Simulation summary

SrAl2ZrO6 (R32), on the lattice of BaAl2ZrO6 by r2SCAN → mean electron mass 1.81 electron masses